Hg2SeS [I-42d] was studied in r²SCAN+rVV10 (remark: may be too low, without LO-TO splitting), where its max. phonon frequency equals 269 cm^-1.
olivine-type Mn₂Se₄Si (at a temperature of 600 K) was studied in r2SCAN, where its grain-interior phonon thermal conductivity parallel to a at 100 nm grain size equals 0.70 W/m-K, its single-grain lattice thermal conductivity κ_l (b axis, 100 nm grain) equals 0.84 W/m-K and its intragrain lattice thermal conductivity along c for a grain size of 100 nm equals 1.2 W/m-K.
Within HSE06 with spin–orbit coupling, p-type carriers in Ag₃P₆Si₃Sn₂ [I-43m] is found to have a Seebeck coefficient α for a doping density of 1e+18/cm³ at 900 K of 4 μV/K, a Seebeck coefficient α for a doping density of 1e+19/cm³ at 900 K of 100 μV/K, a Seebeck coefficient α for a doping density of 1e+20/cm³ at 900 K of 276 μV/K and a Seebeck coefficient α for a doping density of 1e+21/cm³ at 900 K of 85 μV/K.
Within PBEsol with spin–orbit coupling, Mg3PtAu2 [P4/mmm] is found to have a Drude plasma frequency of 7.2 eV, an RMS Fermi speed of 1.03 ×10⁶ m/s, an Allen–Dynes logarithmically averaged phonon energy of 7.1 meV, a root-mean-square phonon energy ħω_2 weighted by electron–phonon coupling of 13 meV, an EPC constant λ × second moment of the phonon energy ⟨ω²⟩ of 63 meV² and a median phonon energy weighted by α²F(ω)/ω of 7.2 meV.
Within HSE06 with spin–orbit coupling, AgIn2PSe2 [I-4m2] is found to have an intrinsic Seebeck coefficient at 600 K with DOS scattering of -676 μV/K and an intrinsic Seebeck coefficient at 900 K with DOS scattering of -437 μV/K.
Y2Ag2Te3Se [Cm] was studied in r²SCAN and r²SCAN+rVV10, where its electronic contribution to the dielectric constant equals 9.41, its ε_ionic equals 8.24, its refractive index n equals 3.07, its optical birefringence equals 0.134, its reflectance in the transparent region below the gap equals 0.258 and its electronic polarisability equals 39.4 Å³ per formula unit.
Ga₃Ta₅ [I4/mcm] was studied in r2SCAN, where its average on-site IFC (Ta) equals 200 N/m and its average on-site IFC (Ga) equals 185 N/m.
Within r2SCAN, FO₄PSn [Pnma] is found to have a low-frequency dielectric constant of 6.4.
As₂IrSi₃ [P1] was studied in r2SCAN (remark: signs depend on the cell's orientation), where its nonlinear optical coefficient d32 equals -8.65 pm/V, its nonlinear optical coefficient d23 equals -8.04 pm/V, its nonlinear optical coefficient d31 equals -3.43 pm/V and its nonlinear optical coefficient d22 equals -0.48 pm/V.
Within HSE06 with spin–orbit coupling, n-type carriers in CaSe₃Sn₂ [Immm] is found to have a (PF/τ)_max (300 K, abs(S) ≥ 100 μV/K) of 12 ×10¹⁰ W/(m K² s).
Y2Te5O13 [P-1] was studied in r²SCAN+rVV10, where its max. phonon frequency equals 844 cm^-1, its maximum ω_LO(Γ) equals 844 cm^-1, its average phonon wavenumber equals 332 cm^-1, its Debye temperature Θ_D based on the mean phonon frequency ⟨ω⟩ equals 636 K, its widest phononic band gap equals 52 cm^-1 and its E_ZPE equals 61.7 meV per atom.
Within HSE06 with spin–orbit coupling, p-type carriers in ordered GaSb₀.₅P₀.₅ [P-4m2] is found to have a Seebeck coefficient α for a doping density of 1e+18/cm³ at 900 K of 434 μV/K, a Seebeck coefficient α for a doping density of 1e+19/cm³ at 900 K of 360 μV/K and a Seebeck coefficient α for a doping density of 1e+20/cm³ at 900 K of 200 μV/K.